DFT results

compound	case	functional	remark	¹¹⁵In quadrupole coupling C_Q (eQV_zz/h) [MHz]	asymmetry η_Q of the quadrupole coupling tensor
am-InGaZnO4	In atom (bonded to 5 O; to 6 O without the defect; 2.36 Å from the defect) at an O vacancy holding two H (charge +2; as one H on metal and a hydroxyl; the missing O was bonded to 3 In and 1 Ga; nearest metals In at 2.1 Å, In at 2.2 Å, Ga at 2.3 Å, In at 2.4 Å and Ga at 3.4 Å)	r2SCAN	such values missed their lab check, which had only other elements; a learned potential made the glass	-120	0.28